{"formula": "bixbyite In2O3", "sg": "Ia-3", "case": "Be on In's site, charge 0, spin 1/2, on the In site with 6 O at a mean 2.19 Å, about C1 symmetry, nucleus: In with 6 O at 2.13 to 2.28 Å, 4.75 Å from the atom with the most spin", "xc": "r2SCAN on HSE06 geometries", "remark": "a lower, rearranged state exists", "¹¹⁵In nuclear quadrupole coupling constant [MHz]": -83.9, "net spin within the atom's Voronoi cell [electrons]": 0.001}